First-principles data

Compound	Space group	System	Theory	Remark	Result	measured
LiNbPtZn	F-43m	-	PET-OMat-S (machine-learned potential)	-	K0 143 GPa	-
HfZrPt₁₂In₂	#139	+3% biaxial strain in the (110) plane	HSE	-	calculated energy gap 0.00 eV	-
Co₄PtNi₄	#139	-	rMS-RPBEl	doubtful: it includes the strain energy of another functional's geometry	formation enthalpy -0.06 eV/atom	-
ReF₆	#148	-	r2SCAN+D3(BJ)	doubtful	unit cell dimension a 5.017 Å	-
In₄MnPd₅	#123	on the lattice of Mg4MnPd5	GGA-PBEsol	doubtful: two programs disagree under PBEsol	magnetic moment per atom 0.41 μB per atom	-
CaLaIn₄	#216	-	mBEEF	-	volume 27.1 Å³/atom	-
CoPdNi₂Si₄	#6	+3% biaxial strain in the (001) plane, other dimensions held	GGA-PBEsol	-	mean density of states in a window of roughly ±0.2 eV centred on EF 0.283 states/eV per atom; elastic strain energy 26.83 meV per atom; mean in-plane stress σ∥ (positive = tensile) 11.16 GPa	-
IrSn₂	#225	-	r²SCAN	-	unit cell dimension a 6.366 Å; mass density 11.06 g/cm^3; average nearest-neighbor distance ⟨dNN⟩ 2.756 Å	a = 6.338 Å (fluorite type)
CClF3	Cmc21	at 1 GPa	HSE12	-	calculated minimum direct energy gap 9.275 eV	-
SrPtCuGa₂	#129	+0.5% biaxial strain in the (001) plane	r2SCAN+D3(BJ)-ATM	-	volume 19.2 Å³/atom	-
Ag₄Co	#72	-	HSE	-	calculated energy gap 0.00 eV	-
PdIn	#63	-	vdW-DF3-opt2	-	mean density of states in a window of roughly ±0.2 eV centred on EF 0.345 states/eV per atom	-
VMn₂GaO₆	#146	-1.6% biaxial strain in the (0001) plane	r²SCAN	-	unit cell dimension a 4.981 Å; unit cell dimension c 13.87 Å; mass density 5.461 g/cm^3; average nearest-neighbor distance ⟨dNN⟩ 1.928 Å; minimum first-shell distance around O 1.910 Å; first-shell O bond distance (max.) 2.107 Å	-
ZrMo₂O₈	#164	-	LDA	-	effective mass of electrons 0.82 m0	-
In₂SnSi₃O₁₁	#1	-	MACE-MPA-0+D3(BJ) (machine-learned potential)	-	K0 78 GPa	-
CeBiTe	#129	on the lattice of LaBiTe	GGA-PBEsol	-	calculated energy gap 0.00 eV	-